[r2SCAN] ZrSnS4 in P2/m: electron band mass = 0.42 mₑ
[r2SCAN+rVV10] MgMnI6 in R3: electron band mass = 1.27 mₑ
[r2SCAN+rVV10] BaAu2S2 in I41/amd: electron band mass = 0.42 mₑ
[HSE06 with spin-orbit coupling where it matters] SrAl2Te4 in I422, carriers: electrons: electron band mass = 0.29 mₑ
[r2SCAN] PbHgBr3 in C2/m: electron band mass = 1.01 mₑ
[r2SCAN] Se2S in P3m1: electron band mass = 0.14 mₑ
[r2SCAN] 3R-zirconium dichloride in R3m: electron band mass = 0.84 mₑ
[r2SCAN] Ac2ZnO4 in P4/nmm: electron band mass = 0.53 mₑ
[r2SCAN] MgGa4N4 in R3m: electron band mass = 0.19 mₑ
[r2SCAN+D4] TaO2I in Cmcm: electron band mass = 0.49 mₑ
[r2SCAN+rVV10] InGaS3 in R3m: electron band mass = 0.20 mₑ
[r2SCAN+rVV10] AlGePo in R-3m: electron band mass = 0.07 mₑ